Task: estimate the DFT (PBEsol) result for a 2D slab of PbFI (-1% in-plane uniaxial strain perpendicular to the shortest lattice vector).
Answer: ionization potential 6.47 eV

Q: What does HSE06@PBE give for a sheet of HfSn2S6 (+1.2% biaxial strain in its plane)?
A: The ionization potential is 7.31 eV.

Q: What does DFT (PBEsol) give for a 2D slab of WS2 (+0.5% equibiaxial in-plane strain)?
A: The ionization potential is 5.76 eV.

Task: estimate the DFT-LDA result for a 2D slab of As5P (remark: doubtful).
Answer: ionization potential 4.25 eV

Task: estimate the HSE06 hybrid DFT result for a 2D slab of GeSb2Se4 (remark: doubtful).
Answer: ionization potential 5.02 eV

Q: What does DFT-LDA give for a sheet of GeBiSbTe4 (remark: doubtful)?
A: The ionization potential is 5.38 eV.

Task: estimate the LAK result for a 2D slab of GaB3N2P2 (remark: doubtful).
Answer: ionization potential 5.38 eV

Q: What does DFT-LDA give for a 2D slab of AgAs2BiSe6 (remark: doubtful)?
A: The ionization potential is 5.84 eV.

Task: estimate the r2SCAN meta-GGA result for a 2D slab of B2NP.
Answer: ionization potential 5.72 eV

Task: estimate the rSCAN result for a 2D slab of PbI2.
Answer: ionization potential 6.73 eV

Q: What does DFT (PBEsol) give for a sheet of InSe (+0.8% uniaxial strain along a shortest lattice vector)?
A: The ionization potential is 5.99 eV.

Q: What does r2SCAN meta-GGA give for a sheet of SnSe (+3% biaxial strain in its plane) (remark: doubtful: it relaxed to a cell whose proportions differ from the given one's by over 8%)?
A: The ionization potential is 5.06 eV.

Q: What does DFT-LDA give for a sheet of Ge2SeTe (+3% uniaxial strain along a shortest lattice vector) (remark: doubtful)?
A: The ionization potential is 4.44 eV.

Q: What does r2SCAN meta-GGA give for a 2D slab of NbSe2Cl2 (-1% in-plane uniaxial strain perpendicular to the shortest lattice vector)?
A: The ionization potential is 5.53 eV.

Q: What does r2SCAN meta-GGA give for a 2D slab of ZrSe3 (+1.2% equibiaxial in-plane strain)?
A: The ionization potential is 5.69 eV.

Task: estimate the rev-vdW-DF2 result for a 2D slab of SnS2.
Answer: ionization potential 6.93 eV

Task: estimate the HSE06 hybrid DFT result for a 2D slab of ordered SnSe0.5Te0.5.
Answer: ionization potential 4.47 eV

Task: estimate the r2SCAN meta-GGA result for a 2D slab of TiS2 (+1% equibiaxial in-plane strain).
Answer: ionization potential 6.21 eV

Task: estimate the HISS result for a 2D slab of MoWS3Se (+1% in-plane uniaxial strain perpendicular to the shortest lattice vector) (remark: doubtful).
Answer: ionization potential 6.49 eV

Q: What does HSE06 hybrid DFT give for a 2D slab of CrOCl (+0.5% in-plane uniaxial strain perpendicular to the shortest lattice vector)?
A: The ionization potential is 7.70 eV.

Task: estimate the HSE06 hybrid DFT result for a sheet of SnInSbTe4 (remark: doubtful).
Answer: ionization potential 5.41 eV

Q: What does r2SCAN meta-GGA give for a 2D slab of Sn3TiSe8 (-0.75% in-plane uniaxial strain perpendicular to the shortest lattice vector)?
A: The ionization potential is 6.06 eV.

Q: What does DFT (PBEsol) give for a 2D slab of ordered SnS0.5Se0.5 (+1.5% equibiaxial in-plane strain)?
A: The ionization potential is 4.51 eV.

Q: What does DFT-LDA give for a 2D slab of ordered W0.5Mo0.5O3 (+2% equibiaxial in-plane strain) (remark: doubtful)?
A: The ionization potential is 9.14 eV.